First-principles data

Ba3InTe4I (I4/mcm, No. 140) was studied in r2SCAN meta-GGA, where its calculated density equals 5.51 g/cc, its decomposition energy (negative if stable) equals 42 meV/atom and its atomisation energy per atom equals 3.73 eV atom⁻¹. MnRu (Pm-3m) was studied in r2SCAN meta-GGA, where its calculated density equals 9.66 g/cc, its decomposition energy (negative if stable) equals -45 meV/atom, its atomisation energy per atom equals 4.88 eV atom⁻¹ and its DOS at E_F equals 0.48 per eV per atom. Within r2SCAN meta-GGA, Zr2MnIrSi2 (Pmc21, No. 26) is found to have a calculated density of 8.35 g/cc, a decomposition energy (negative if stable) of -15 meV/atom, an atomisation energy per atom of 6.18 eV atom⁻¹ and a DOS at E_F of 0.45 per eV per atom. Within r2SCAN+rVV10, LaHS (P63/mmc, No. 194) is found to have a calculated density of 5.31 g/cc, a decomposition energy (negative if stable) of -107 meV/atom and an atomisation energy per atom of 5.09 eV atom⁻¹.